OsGe2 (C2/m): theory against experiment

### Density
| source | value | notes |
|---|---|---|
| r2SCAN | 11.83 g/cm³ | calculated |
| r2SCAN+rVV10 | 11.93 g/cm³ | calculated |
| LDA | 12.2 g/cm³ | calculated |
| lab | 11.1 g/cm³ | monoclinic, pycnometric |
| lab | 11.9 g/cm³ | monoclinic, X-ray density |